Calculated properties

Si vacancy with N in place of C beside it near the interface of SiO2 on the polar faces of 4H-SiC, 3.2 Å into the 4H-SiC from its (0001) silicon-face interface with SiO2 (interface 1) by TASK (remark: one site in one model; one charge is only metastable; the defect moves or rebonds away from this site; its rebonding leaves an atom further out short of a bond; a broken-symmetry spin state; the same calculation in HSE06 missed its lab check) → transition level above valence band of 4H-SiC (+3/0) -0.07 eV
an O vacancy with added F near the interface of Al2O3 on 4H-SiC(0001), 0.8 Å into the amorphous Al2O3 from interface 1, the Si face, (0001), of 4H-SiC against Al2O3 by HISS (remark: one site in one model; one charge is only metastable; the glass itself may hold the carrier; includes a wider rearrangement of the stack; the same calculation in HSE06 missed its lab check) → transition level above valence band of 4H-SiC (+1/0) 3.99 eV